formula; symmetry; system; theory; remark; result
SiGe; P63/mmc; -; PBE; -; "D(E) averaged from about 0.2 eV below to about 0.2 eV above E_F 0.371 states/eV per atom; mean carrier speed at the Fermi energy 11.17 10⁵ m/s; G_VRH 26.57 GPa; Young's modulus E in the Hill approximation 71.05 GPa; energy difference ΔE with respect to the P3m1 phase 312.9 meV per atom; polycrystalline Poisson's ratio ν (Hill average) 0.337"
Pb2GeSn; P3m1; -; r2SCAN; -; D(E) averaged from about 0.2 eV below to about 0.2 eV above E_F 0.315 states/eV per atom
WMo2ReSe8; P-6m2; -; PBE+D3(BJ); -; cell volume per atom 20 Å^3/atom
AlSb (aluminium antimonide); Cmcm; +3% [010] uniaxial strain; PBEsol; doubtful; strain-induced change in total energy 3.382 meV per atom
Mo4S5SeTe2; P3m1; -; SCAN; doubtful: it includes the strain energy of another functional's geometry; formation energy per atom -0.7 eV/atom
PbZnS2; P-6m2; -; PBEsol; -; formation energy per atom -0.3 eV/atom
ZrSn3S8; R-3m; +0.8% uniaxial strain along [0001]; PET-OMat-S (machine-learned potential); -; "strain-induced change in total energy 0.321 meV per atom; tension-positive uniaxial stress 0.539 GPa"
VCl3 (vanadium trichloride); R-3; -; HSE06; not the ground state; largest on-site spin moment 1.796 μB